DFT results

Compound, Case, Theory, Remark, Shortest bond from adsorbate C to surface Cu [Å], Shortest bond from adsorbate O to surface Al [Å], Longest C-C bond length within the adsorbate [Å], Longest Al-O bond length within the adsorbate [Å], Longest C-O bond length within the adsorbate [Å], Longest Al-I bond length within the adsorbate [Å]
Al(acac)I2 adsorbed on Al/Cu-terminated θ-CuAl2(101), acac: acetylacetonate, rev-vdW-DF2, "some starts fell apart, so it may be short-lived", 2.07, 1.87, 1.52, 1.86, 1.51, 2.54